IrRh2Al3 in C2/m, (001) surface, 6.3 Å film
functional: PET-OMat-S (machine-learned potential)
γ_surf: 1.78 J/m2

monoclinic GeSiO4 in P21, (100) surface plane, film thickness 13.2 Å
functional: optB86b-vdW
remark: doubtful: it includes the strain energy of another functional's geometry
γ_surf: 1.43 J/m2

Th2S3-type Ti2O3 in Pnma, (100) surface plane, film thickness 15.6 Å
functional: LDA+U
remark: doubtful: it includes the strain energy of another functional's geometry
γ_surf: 2.15 J/m2

tetragonal TiWNi2 in P4/mmm, (110) surface plane, film thickness 7.5 Å
functional: r²SCAN+rVV10
remark: doubtful: it includes the strain energy of another functional's geometry
γ_surf: 2.81 J/m2

InAl4P5 in R3m, (11-20) surface, 7.8 Å film
functional: PET-OMAD-S+D3(BJ) (machine-learned potential)
γ_surf: 1.18 J/m2

HfTiO4 in Pc, (010) surface, 9.9 Å film
functional: LDA
remark: doubtful: it includes the strain energy of another functional's geometry
γ_surf: 1.92 J/m2

orthorhombic FeCoPt2 in Pmmm, (110) surface plane, film thickness 8.7 Å
functional: MACE-MPA-0 (machine-learned potential)
γ_surf: 1.77 J/m2

bcc Ta, (001) surface plane, film thickness 8.3 Å
functional: EAM (force field)
γ_surf: 2.03 J/m2
experiment: Ta (Im-3m): mean surface energy = 2.5 J/m² (at the melting point)

ilmenite ZnSnO3, (0001) surface plane, film thickness 14.3 Å
functional: rigid-ion Morse (force field)
γ_surf: 0.87 J/m2

monoclinic Pt2STe in P21/m, (010) surface plane, film thickness 7.5 Å
functional: PET-OMAD-S (machine-learned potential)
γ_surf: 0.97 J/m2

WC-type VN, (11-20) surface plane, film thickness 5.4 Å
functional: SevenNet-l3i5 (machine-learned potential)
γ_surf: 2.84 J/m2

orthorhombic ZrTiSi2 in Pmn21, (100) surface plane, film thickness 7.5 Å
functional: RPBE
remark: doubtful: it includes the strain energy of another functional's geometry
γ_surf: 1.66 J/m2

orthorhombic AgCu2Sn in Pmn21, (100) surface plane, film thickness 8.9 Å
functional: PBE
remark: doubtful: it includes the strain energy of another functional's geometry
γ_surf: 0.80 J/m2

B19 WIr, (100) surface plane, film thickness 13.3 Å
functional: PET-MAD-S 1.6 (machine-learned potential)
γ_surf: 2.89 J/m2

tetragonal GeAs, (100) surface plane, film thickness 9.3 Å
functional: r²SCAN
remark: doubtful: it includes the strain energy of another functional's geometry
γ_surf: 0.61 J/m2

rutile-type SiO2, (001) surface plane, film thickness 4.0 Å
functional: rigid-ion Morse (force field)
γ_surf: 2.76 J/m2
experiment: SiO2 (phase not stated): mean surface energy = 0.287 J/m²

monoclinic LiNbO3 in C2/c, (001) surface plane, film thickness 19.6 Å
functional: LAK
remark: doubtful: it includes the strain energy of another functional's geometry
γ_surf: 2.26 J/m2

rhombohedral AuCu3O2 in R-3m, (0001) surface plane, film thickness 11.6 Å
functional: WC
remark: doubtful: it includes the strain energy of another functional's geometry
γ_surf: 0.68 J/m2

YPtZn in I4mm, (110) surface, 7.5 Å film
functional: MACE-MPA-0 (machine-learned potential)
γ_surf: 0.76 J/m2

rutile TiO2 in P42/mnm, (001) surface, 5.9 Å film
functional: WC
remark: doubtful: it includes the strain energy of another functional's geometry
γ_surf: 1.12 J/m2
experiment: TiO2 (rutile, P42/mnm): mean surface energy = 2.2 J/m² (anhydrous surface)

trigonal InGaAsSb in P3m1, (11-20) surface plane, film thickness 6.4 Å
functional: PBEsol
γ_surf: 0.39 J/m2

Pt2Si in I4/mmm, (101) surface, 9.8 Å film
functional: MACE-MPA-0 (machine-learned potential)
remark: doubtful
γ_surf: 1.39 J/m2

trigonal RbLi2H3 in P-3m1, (11-20) surface plane, film thickness 10.0 Å
functional: PBEsol
remark: doubtful: it includes the strain energy of another functional's geometry
γ_surf: -0.11 J/m2

CoAs in Pnma, (010) surface, 3.5 Å film
functional: MACE-MPA-0 (machine-learned potential)
γ_surf: 0.81 J/m2

tetragonal NbP in I41md, (110) surface plane, film thickness 5.9 Å
functional: MS2
remark: doubtful: it includes the strain energy of another functional's geometry
γ_surf: 2.35 J/m2

tetragonal AgCoAl in I4mm, (110) surface plane, film thickness 12.2 Å
functional: LDA
remark: doubtful: it includes the strain energy of another functional's geometry
γ_surf: 1.86 J/m2

GaInAlN3 in C2/m, (100) surface, 15.0 Å film
functional: PET-OMAD-S (machine-learned potential)
γ_surf: 2.06 J/m2

cuprostibite (Cu2Sb), (001) surface plane, film thickness 6.2 Å
functional: WC
remark: doubtful: it includes the strain energy of another functional's geometry
γ_surf: 0.60 J/m2

trigonal Co2Cu in P-3m1, (10-10) surface plane, film thickness 4.3 Å
functional: MACE-MPA-0 (machine-learned potential)
γ_surf: 2.25 J/m2

AlB2-type ZrB2 in P6/mmm, (11-20) surface, 4.7 Å film
functional: LDA
γ_surf: 3.85 J/m2

rhombohedral InGa2Al2Sb5 in R3m, (11-20) surface plane, film thickness 8.8 Å
functional: PET-OMat-S+D3(BJ) (machine-learned potential)
γ_surf: 0.64 J/m2

HfSiO4 in F-43m, (110) surface, 5.8 Å film
functional: PBE
γ_surf: 0.52 J/m2